formula	system	functional	remark	result
cleavage of the Si–Si bond in the Si cluster model Si(OH)₃-SiH₃ by HF in water	6 additional explicit H₂O, etchant at 1 mol L⁻¹, alternative pathway (associative) rather than the lowest found	PBE0-D3(BJ)/SMD//B3LYP-D4	this method missed its lab check	Gibbs energy barrier at 25 °C (largest rise from the reactants or any minimum reached first) 75.2 kJ/mol
aqueous-phase reaction of the HF₂⁻ anion with the cyclic silicon nitride cluster Si(OH)₂NH(SiH₂NH)₂ that breaks the Si–N bond of Si(OH)₂-NH	3 additional explicit H₂O, etchant at 1 mol L⁻¹, alternative pathway (associative) rather than the lowest found	PBE0-D3(BJ)/SMD//B3LYP-D4	this method missed its lab check; ωB97M-V's Si-N barriers are far below those from measured etch rates	Gibbs energy barrier at 25 °C (largest rise from the reactants or any minimum reached first) 67.6 kJ/mol
Si–Si bond scission by OH⁻ in water for the silicon model cluster Si(SiH₃)₂(OH)–SiH₃	1 further explicit water, etchant at 1 mol/L, associative path	ωB97M-V/C-PCM//B3LYP-D4	this method missed its lab check; with so few waters the separated reactants lie too high, so the etchant seems too reactive	Gibbs energy barrier at 25 °C (largest rise from the reactants or any minimum reached first) 55.9 kJ/mol; log10 of the Eyring rate per bond in s⁻¹ (25 °C, 1 mol/L of etchant) 3.0
Si-O cleavage by aqueous HO₂⁻ (O-O bond preserved) in a Si(OH)₃-OSiH₃ cluster representing SiO₂	3 extra explicit H2O, [etchant] = 1 M, associative pathway	ωB97M-V/SMD//B3LYP-D4	this method missed its lab check	Gibbs energy barrier at 25 °C (largest rise from the reactants or any minimum reached first) 66.1 kJ/mol; log10 of the Eyring rate per bond in s⁻¹ (25 °C, 1 mol/L of etchant) 1.2; log10 of the second-order Eyring rate constant per bond in L mol⁻¹ s⁻¹ (25 °C, dilute limit) 4.4
aqueous-phase peracetic acid oxidation of the Si-Ge bond in a SiH(GeH₃)₂-GeH₃ cluster representing SiGe	1 M etchant plus 3 more explicit water molecules, one-step oxidation channel, not the lowest channel identified	ωB97M-V/C-PCM//B3LYP-D4	this method missed its lab check; ωB97M-V's barriers for Ge and SiGe are far above those from measured etch rates	Gibbs energy barrier at 25 °C (largest rise from the reactants or any minimum reached first) 145.7 kJ/mol
cleavage of the Si–O bond by aqueous HF₂⁻ in the Si(OSiH₃)F₂-OSiH₃ cluster model of SiO₂	3 extra explicit H2O, [etchant] = 1 M, associative pathway	DLPNO-CCSD(T)/CBS//B3LYP-D4 plus ωB97M-V/SMD solvation	this method missed its lab check	Gibbs energy barrier at 25 °C (largest rise from the reactants or any minimum reached first) 38.3 kJ/mol; log10 of the Eyring rate per bond in s⁻¹ (25 °C, 1 mol/L of etchant) 6.1
B-O bond cleavage in BF₂-OSi(OH)₃ (a borosilicate glass cluster model) by HF with H₃O⁺ in aqueous solution	1 M pre-complexed etchant, +3 explicit H2O, associative route	ωB97M-V/C-PCM//B3LYP-D4	this method missed its lab check; rough, as its top isn't a saddle	Gibbs energy barrier at 25 °C (largest rise from the reactants or any minimum reached first) 47.6 kJ/mol; log10 of the Eyring rate per bond in s⁻¹ (25 °C, 1 mol/L of preassociated etchant) 4.5
aqueous SiH₂(SiH₃)–F + H2O reaction (Si–F cleavage, cluster model of Si following a halogen etch)	microsolvated by 3 additional waters, in pure water, associative channel	LC-ωPBE-D3(BJ)/SMD//B3LYP-D4	this method missed its lab check	Gibbs energy barrier at 25 °C (largest rise from the reactants or any minimum reached first) 62.0 kJ/mol; log10 of the Eyring rate per bond in s⁻¹ (25 °C, in pure water) 1.9
the aqueous cleavage of the Si-C bond of Si(CH3)2(OH)-CH3 (a cluster model of a low-k organosilicate) by acid hydrolysis with H3O⁺	3 further explicit waters, etchant at 1 mol/L, an alternative to the lowest path found, direct path with no adduct	ωB97M-V/C-PCM//B3LYP-D4	this method missed its lab check; probably too high, as the hydronium must stay beside the bond	Gibbs energy barrier at 25 °C (largest rise from the reactants or any minimum reached first) 165.6 kJ/mol
aqueous cleavage of the Si-O bond of SiH2(OH)-OSiH3 (a cluster model of hydrogen silsesquioxane) by water (helped by H3PO4)	3 extra explicit H2O, [etchant] = 1 M, associative pathway	r²SCAN-D4/SMD//B3LYP-D4	this method missed its lab check	Gibbs energy barrier at 25 °C (largest rise from the reactants or any minimum reached first) 58.1 kJ/mol; log10 of the Eyring rate per bond in s⁻¹ (25 °C, 1 mol/L of etchant) 2.6
aqueous cleavage of the Hf-O bond of Hf(OH)3-OTi(OH)3 (a cluster model of doped or mixed HfO2) by H2O2 (keeping its O-O bond)	3 additional explicit water molecules, 1 M etchant, alternative to the lowest pathway found, incoming group binds to the metal first	ωB97M-V/SMD//B3LYP-D4	this method missed its lab check; the metal has fewer neighbors than in many solids, so may react far more easily than its film; the metal may hold too few waters; ωB97M-V's barriers on metals are below measured ones; forms with a further bridge, which can be much lower, were left out	Gibbs energy barrier at 25 °C (largest rise from the reactants or any minimum reached first) 77.3 kJ/mol
rupture of the Hf–O bond of Hf(OH)₃-OHf(OH)₃ (a molecular model of HfO₂) on attack by acetic acid in water	3 additional explicit H₂O, etchant at 1 mol L⁻¹, path starting with binding of the new group at the metal center	ωB97M-V/SMD//B3LYP-D4	this method missed its lab check; the metal has fewer neighbors than in many solids, so may react far more easily than its film; the metal may hold too few waters; ωB97M-V's barriers on metals are below measured ones; forms with a further bridge, which can be much lower, were left out	Gibbs energy barrier at 25 °C (largest rise from the reactants or any minimum reached first) 54.8 kJ/mol; log10 of the Eyring rate per bond in s⁻¹ (25 °C, 1 mol/L of etchant) 3.2
the aqueous oxidation of the Si-Si bond of SiH(OH)-SiH2 in the ring SiH(OH)(SiH2)4 (a cluster model of amorphous silicon) by H2O2	3 further explicit waters, etchant at 1 mol/L, multistep oxidation	PBE0-D3(BJ)/SMD//B3LYP-D4	this method missed its lab check	Gibbs energy barrier at 25 °C (largest rise from the reactants or any minimum reached first) 72.4 kJ/mol; log10 of the Eyring rate per bond in s⁻¹ (25 °C, 1 mol/L of etchant) 0.1
the aqueous cleavage of the Si-O bond of Si(CH3)3-OSiH3 (a cluster model of a low-k organosilicate) by water (helped by NH3)	3 further explicit waters, etchant at 1 mol/L, direct path with no adduct	ωB97M-V/SMD//B3LYP-D4	this method missed its lab check	Gibbs energy barrier at 25 °C (largest rise from the reactants or any minimum reached first) 93.4 kJ/mol; log10 of the Eyring rate per bond in s⁻¹ (25 °C, 1 mol/L of etchant) -3.6; log10 of the second-order Eyring rate constant per bond in L mol⁻¹ s⁻¹ (25 °C, dilute limit) -3.6
combined attack of H₃PO₄(aq) and H₃O⁺(aq) that cleaves the Si–N bond in silicon nitride modeled as the cluster Si(NH₂)₂F-NHSiH₃	1 M pre-complexed etchant, +3 explicit H2O, associative route	r²SCAN-D4/SMD//B3LYP-D4	this method missed its lab check; probably overstates the barrier, as another protonated group would leave first; ωB97M-V's Si-N barriers are far below those from measured etch rates	Gibbs energy barrier at 25 °C (largest rise from the reactants or any minimum reached first) 48.9 kJ/mol; log10 of the Eyring rate per bond in s⁻¹ (25 °C, 1 mol/L of preassociated etchant) 4.2
aqueous oxidation of the Si-Si bond of SiH2(OH)-SiH2PH2 (a cluster model of phosphorus-doped silicon) by H2O2	reactants plus 3 explicit H2O, etchant conc. 1 M, multistep oxidative route	ωB97M-V/C-PCM//B3LYP-D4	this method missed its lab check	Gibbs energy barrier at 25 °C (largest rise from the reactants or any minimum reached first) 89.0 kJ/mol; log10 of the Eyring rate per bond in s⁻¹ (25 °C, 1 mol/L of etchant) -2.8
the aqueous cleavage of the Si-N bond of SiCl(OH)2-NHSiH3 (a cluster model of nitride with leftover Cl) by acid hydrolysis with H3O⁺	3 further explicit waters, etchant at 1 mol/L, an alternative to the lowest path found, associative path	PBE0-D3(BJ)/SMD//B3LYP-D4	this method missed its lab check; ωB97M-V's Si-N barriers are far below those from measured etch rates	Gibbs energy barrier at 25 °C (largest rise from the reactants or any minimum reached first) 68.9 kJ/mol
Si–Si bond scission by OH⁻ in water for the silicon model cluster Si(SiH₃)F₂–SiH₃	3 additional explicit H₂O, etchant at 1 mol L⁻¹, alternative pathway (associative) rather than the lowest found	ωB97M-V/SMD//B3LYP-D4	this method missed its lab check	Gibbs energy barrier at 25 °C (largest rise from the reactants or any minimum reached first) 43.7 kJ/mol
aqueous oxidation of the Si-B bond of SiH2(OH)-BH3⁻ (a cluster model of boron-doped silicon) by HO2⁻	3 additional explicit water molecules, 1 M etchant, single-step oxidation	r²SCAN-D4/SMD//B3LYP-D4	this method missed its lab check; continuum solvation is poor at so high a charge	Gibbs energy barrier at 25 °C (largest rise from the reactants or any minimum reached first) 45.7 kJ/mol; log10 of the Eyring rate per bond in s⁻¹ (25 °C, 1 mol/L of etchant) 4.8
aqueous cleavage of the Si-O bond of Si(OH)2-O in the ring Si(OH)2O(SiH2O)4 (a cluster model of SiO2) by OH⁻	3 extra explicit H2O, [etchant] = 1 M, associative pathway	LC-ωPBE-D3(BJ)/SMD//B3LYP-D4	this method missed its lab check	Gibbs energy barrier at 25 °C (largest rise from the reactants or any minimum reached first) 65.4 kJ/mol; log10 of the Eyring rate per bond in s⁻¹ (25 °C, 1 mol/L of etchant) 1.3
H₂PO₄⁻-assisted hydrolysis of the Si–N bond in Si(OH)₃-NH₂ (a silicon nitride cluster model) in aqueous solution	3 extra explicit H2O, [etchant] = 1 M, associative pathway	LC-ωPBE-D3(BJ)/SMD//B3LYP-D4	this method missed its lab check; ωB97M-V's Si-N barriers are far below those from measured etch rates	Gibbs energy barrier at 25 °C (largest rise from the reactants or any minimum reached first) 20.0 kJ/mol; log10 of the Eyring rate per bond in s⁻¹ (25 °C, 1 mol/L of etchant) 9.3
attack of NH₃(aq) that breaks the Si–N bond of SiF₃-NHSiH₃ (a cluster representing silicon nitride)	3 extra explicit H2O, [etchant] = 1 M, associative pathway	ωB97M-V/SMD//B3LYP-D4	this method missed its lab check; ωB97M-V's Si-N barriers are far below those from measured etch rates	Gibbs energy barrier at 25 °C (largest rise from the reactants or any minimum reached first) 48.9 kJ/mol; log10 of the Eyring rate per bond in s⁻¹ (25 °C, 1 mol/L of etchant) 4.2
aqueous cleavage of the Ge-Ge bond of GeH2(GeH3)-GeH3 (a cluster model of germanium) by HF with H3O⁺	3 further explicit waters, etchant at 1 mol/L, its parts already together, an alternative to the lowest path found, dissociative path	r²SCAN-D4/SMD//B3LYP-D4	this method missed its lab check; rough, as a constrained structure stands in for a saddle; ωB97M-V's barriers for Ge and SiGe are far above those from measured etch rates	Gibbs energy barrier at 25 °C (largest rise from the reactants or any minimum reached first) 172.0 kJ/mol
cleavage of the Si–O bond by aqueous OH⁻ in the Si(OSiH₃)(OH)F-OSiH₃ cluster model of SiO₂	3 extra explicit H2O, [etchant] = 1 M, associative pathway	DLPNO-CCSD(T)/CBS//B3LYP-D4 plus ωB97M-V/SMD solvation	this method missed its lab check	Gibbs energy barrier at 25 °C (largest rise from the reactants or any minimum reached first) 68.4 kJ/mol; log10 of the Eyring rate per bond in s⁻¹ (25 °C, 1 mol/L of etchant) 0.8